Simulation summary

- cubic intermetallic FeGaSn (space group F-43m, cubic): r2SCAN meta-GGA (remark: not the ground state; doubtful) density ρ 7.877 g/cc, avg. NN distance rNN 2.557 Å, length of lattice vector a 5.906 Å, Sn-site bond length averaged over the 4 nearest neighbours 2.557 Å